Cu in Fm3̄m, no. 225, randomly placed interstitial H atoms, c = 12.0/100 per lattice site, no phonons, direction-averaged
functional: LDA + Kubo-Greenwood on PBEsol geometries
remark: not checked against measurements
residual resistivity: 13.0 μΩ cm
residual resistivity per defect concentration: 1.1 μΩ cm per % of sites

Si on the Zr sublattice at the 180° domain boundary on (010) in polar orthorhombic ZrO₂ (Pca2_1, No. 29), DW type: locally Pbca with tetragonal pattern inverted and no polar-layer offset, charge: 0, defect position in nonpolar parent cell: (0, 0, 0), DW area per defect: 54 Å²
functional: PBEsol on r2SCAN+rVV10 geometries
remark: not checked against measurements
binding energy to the wall (positive if they attract): 0.013 eV
size of its energy difference between the two domains: 0.000 eV

amorphous In-Ga-Zn oxide (In:Ga:Zn = 1:1:4), Ga atom (with a share of the trapped electrons; neighbours O at 1.89, 1.91 and 1.94 Å; nearest metal Zn at 2.93 Å; 2.48 Å from the defect) at interstitial H (charge -1; as a hydroxyl; nearest metals Ga at 2.5 Å, In at 2.5 Å, In at 2.6 Å, In at 2.7 Å and Zn at 2.8 Å)
functional: r²SCAN
remark: a learned potential made the glass; it may ionize in a larger cell; metals trap two of the electrons, and in HSE06 such forms are almost never as stable as charge +1; includes a lasting rearrangement of the glass
gain of s electrons in the atom's sphere (relative to the same atom without the defect): 0.15

Sc-substituted anatase TiO₂ with 2 Sc on the Ti sublattice and 1 vacancy on the O sublattice per 16 f.u., lowest-energy config. found, stress = 0, SG Pm, ideal anatase axes a ≤ b
functional: PBEsol on r2SCAN+rVV10 geometries
remark: not checked against measurements
mean Born effective charge of O along a: -3.16 e
mean Born effective charge of O along b: -2.95 e
mean Born effective charge of O along c: -2.75 e